First-principles data

Zr2InC (space group R3m) by DFT (PBEsol) → electronic density of states near the Fermi level (within about 0.2 eV) 0.300 states/eV per atom, ⟨vF⟩ 5.387 10⁵ m/s
FeAuNi (space group I4mm) by DFT-LDA → electronic density of states near the Fermi level (within about 0.2 eV) 0.983 states/eV per atom, ⟨vF⟩ 3.037 10⁵ m/s, spin polarization around the Fermi energy -66.75 %, largest atomic spin magnetic moment 2.672 μ_B
MnFePd (space group I4mm) by DFT (PBEsol) (remark: not the ground state) → electronic density of states near the Fermi level (within about 0.2 eV) 0.814 states/eV per atom, ⟨vF⟩ 2.743 10⁵ m/s, spin polarization around the Fermi energy -41.36 %, modulus of rigidity (Hill average) 67.14 GPa, E_Hill 177.1 GPa, largest atomic spin magnetic moment 3.448 μ_B
In4Sn (space group C2/m), -0.75% biaxial strain in the (001) plane by AM05 → electronic density of states near the Fermi level (within about 0.2 eV) 0.429 states/eV per atom, strain energy 0.911 meV atom⁻¹, average of the two in-plane principal stresses (tension taken as positive) -0.791 GPa
ZrTiGe2Si2 (space group C2/m) by r2SCAN meta-GGA → electronic density of states near the Fermi level (within about 0.2 eV) 0.542 states/eV per atom, intraband plasma frequency ωp (isotropic average) 5.679 eV, (ρλ)_avg over directions 10.36 10⁻¹⁶ Ω m²
L11 CuNi (space group R-3m) by DFT (PBEsol) → electronic density of states near the Fermi level (within about 0.2 eV) 0.907 states/eV per atom, ⟨vF⟩ 3.333 10⁵ m/s, largest atomic spin magnetic moment 0.000 μ_B
Sc4MgAg (space group P4/mmm) by r2SCAN+SOC → electronic density of states near the Fermi level (within about 0.2 eV) 1.680 states/eV per atom
BaRh2Ga3 (space group P6/mmm) by DFT (PBEsol) → electronic density of states near the Fermi level (within about 0.2 eV) 0.719 states/eV per atom
Mg3Al (space group Pm-3m) by DFT-LDA → electronic density of states near the Fermi level (within about 0.2 eV) 0.402 states/eV per atom
PdCu2 (space group C2/m), +2.4% uniaxial strain along [100] by WC → electronic density of states near the Fermi level (within about 0.2 eV) 0.375 states/eV per atom
YIn3 (space group P63/mmc) by r2SCAN meta-GGA (remark: doubtful) → electronic density of states near the Fermi level (within about 0.2 eV) 0.399 states/eV per atom
Rh2NiSb (space group I4/mmm) by DFT-LDA → electronic density of states near the Fermi level (within about 0.2 eV) 1.263 states/eV per atom, ⟨vF⟩ 2.447 10⁵ m/s, largest atomic spin magnetic moment 0.000 μ_B